| crystal | system | theory | remark | ⁷⁵As isotropic hfcc [MHz] | axial hyperfine interaction parameter b for ⁷⁵As (where A∥ = a + 2b) [MHz] |
|---|---|---|---|---|---|
| gallium arsenide | Ir_{Ga} defect, charge +1, spin 1/2, about C3v symmetry, nucleus: As with 4 Ga at 2.45 to 2.46 Å, 6.22 Å from the atom with the most spin, mean of 3 alike | r2SCAN on HSE06 geometries | sensitive to the k-mesh; the isotropic part lacks core polarization; in a test radical the isotropic part was over 25% off the all-electron value | 45.0 | 6.23 |